amorphous SiO2 with 4.1 Si-CH3 per nm², surface C atom (bonded to 3 H, and to F of the adsorbate; 2.6 Å below the adsorbate-free surface's top heavy atom) beside reacted F2 (split into F (on Si) and CH3F (with CH3 from the slab, with no bond to the surface)), coverage 0.69 per nm² / r2SCAN+rVV10 (remark: one small patch, and a learned potential made the glass; other products may be lower) / r(C-H) 1.09 Å / C–F bond length to the adsorbate 1.39 Å